{"compound": "GdYN2 (gadolinium yttrium nitride)", "space_group": "P4/mmm", "method": "PET-OMat-S (machine-learned potential)", "formation energy from the elements [eV per atom]": -1.71}